| formula | symmetry | system | theory | formation energy per atom [eV atom⁻¹] |
|---|---|---|---|---|
| CaLuAlO4 | Pnma | configurationally random alloy | DFT (r2SCAN) | -3.40 |
| BrCl5Ru | C2/c | - | r2SCAN+rVV10 | -0.59 |
| Ca0.75Sr0.25SiO3 | P-1 | configurationally random alloy | DFT (r2SCAN) | -3.26 |
| Ge0.867Ru0.133Te | R3m | configurationally random alloy | r2SCAN+rVV10 | 0.02 |
| silver(I) metaphosphate | P21/c | - | DFT (r2SCAN) | -1.71 |
| CuGa2O(SeO3)3 | Pmna | - | DFT (r2SCAN) | -1.19 |
| CrF4Sr | I4/mcm | - | r2SCAN+U | -3.50 |
| Cu2CdGeTe0.4Se3.6 | I-42m | configurationally random alloy | r2SCAN+rVV10 | -0.38 |